Ag1 Cl6 Pb1 Rb1 (No. 149) was studied in r2SCAN+rVV10 shifted to the HSE06 gap, where its calculated excess of the optical onset over the energy gap equals 0.21 eV, its direct absorption onset at α = 10 μm⁻¹ equals 3.03 eV, its coefficient of direct absorption for 589 nm light equals 0.19 per μm and its maximum theoretical PV efficiency for a 0.5-micrometer-thick absorber (direct absorption only) equals 9.7 %. Ag3 Ca5 (No. 140) was studied in DFT-r2SCAN, where its bulk modulus B equals 32 GPa. In1 O12 Tc3 (No. 161) was studied in DFT-r2SCAN, where its E_form equals -1.50 eV/atom. Within r2SCAN+rVV10 shifted to the HSE06 gap, beta-vanadium pentoxide is found to have a n(0) of 2.46, an optical permittivity ε_opt of 6.06, a refractive index at 589 nm of 2.62, a Δn(λ → ∞) of 0.260, a birefringence Δn at 589 nm of 0.316 and an Abbe number Vd of 12. Experimentally, V2O5 (Pmmn) has a refractive index of 2.42 and an electronic permittivity of 4. As4 Rb2 Zn5 (No. 63) was studied in DFT-HSE06, where its calculated E_gap equals 1.00 eV. Rh2O3 (Pbca) was studied in DFT-r2SCAN, where its hole effective mass along [010] equals 3.6 m0, its hole effective mass along the a axis equals 4.5 m0 and its hole effective mass along the c axis equals 6.7 m0. Within r2SCAN+rVV10, Cs2 I4 Po1 (No. 139) is found to have a calculated E_gap of 1.72 eV. Within DFT-r2SCAN, SrLaPt2Ge4 (Amm2) is found to have an optical dielectric constant (real part, 633 nm) of 1.3 and an imaginary part of the dielectric constant at a wavelength of 633 nm of 13. Au1 La1 O3 (No. 11) was studied in DFT-r2SCAN, where its average partial charge on lanthanum by Bader partitioning equals 2.19 e, its average partial charge on gold by Bader partitioning equals 1.13 e and its average partial charge on oxygen by Bader partitioning equals -1.11 e. Within DFT-r2SCAN, Co1 Nb1 Ni4 (No. 216) is found to have a reflectivity for light of wavelength 450 nm of 56 %, a reflectivity for light of wavelength 550 nm of 60 %, a reflectivity for light of wavelength 633 nm of 64 % and a reflectivity for light of wavelength 650 nm of 65 %. Ba1 In1 Sr2 (No. 99) was studied in DFT-r2SCAN, where its product of resistivity and electron mean free path along the least favourable axis equals 780 ×10⁻¹⁶ Ω m². Cu2 Hf1 Li2 Te4 (No. 12) was studied in r2SCAN+rVV10, where its optical dielectric constant (real part, 633 nm) equals 8.7 and its imaginary part of the dielectric constant at a wavelength of 633 nm equals 12. Pt2 Rh1 (No. 63) was studied in DFT-r2SCAN, where its optical dielectric constant (real part, 633 nm) equals -24 and its imaginary part of the dielectric constant at a wavelength of 633 nm equals 27. Within r2SCAN+rVV10, Ba3ScTe5 (P63/mcm) is found to have an orbital-resolved DOS at EF for Ba 5d (eV⁻¹ per Ba atom) of 0.046, an orbital-resolved DOS at EF for Sc 3d (eV⁻¹ per Sc atom) of 0.060, an orbital-resolved DOS at EF for Te 5s (eV⁻¹ per Te atom) of 0.005 and an orbital-resolved DOS at EF for Te 5p (eV⁻¹ per Te atom) of 0.21. CsPaH2F8 (P-3) was studied in DFT-r2SCAN, where its calculated direct gap Eg^dir equals 4.90 eV and its calculated SOC-corrected band gap equals 4.59 eV. Within r2SCAN+U, Sr2Cr3O8 (P-1) is found to have a saturation magnetization of 0.42 T.